Simulation summary

gaseous AlF(OH)2, name: fluorodihydroxoaluminium by B2GP-PLYP-D3(BJ)//ωB97X-D3(BJ) (remark: not checked against measurements) => vertical ionization energy 12.29 eV, adiabatic ionization energy 11.48 eV, adiabatic electron affinity 0.24 eV, anion vertical detachment energy 1.27 eV